Calculated properties

- α-cristobalite SiO2(101) with 4.9 single silanols per nm², reaction O-H* + O-Sn(NMe2)3* → (O)2Sn(NMe2)2* + HNMe2 (later ligand exchange; following O-H* + Sn(NMe2)4 → O-Sn(NMe2)3* + HNMe2; the grafted Sn is bonded to one O of the surface), 1.63 nm² cell: r²SCAN+rVV10 (remark: this method missed its lab check on barriers; a higher saddle may lie on the way; the saddle covers only a later part of the step; the saddle covers only part of the step) reverse activation barrier Ea,r with respect to the adsorbed products 0.37 eV